Computed values

| Compound | Case | Theory | Remark | Result |
|---|---|---|---|---|
| a Se vacancy near the interface of amorphous Al2O3 on monolayer WSe2 | 1.6 Å into the monolayer WSe2 from interface 1, at a site bonded to 3 W | TASK | one site in one model; includes a wider rearrangement of the stack; the same calculation in HSE06 missed its lab check | 0/-1 transition energy above the valence-band top of single-layer WSe₂ 1.22 eV |
| Se vacancy plus one Cl atom near the interface of amorphous HfO₂ on monolayer WSe₂ | within 1L WSe₂, 1.6 Å away from interface no. 1 | r²SCAN+rVV10 | one site in one model; its depth differs with its charge; the same calculation in HSE06 missed its lab check | +1/-1 transition energy above the valence-band top of single-layer WSe₂ 0.76 eV; -1/-2 transition energy above the valence-band top of single-layer WSe₂ 1.06 eV |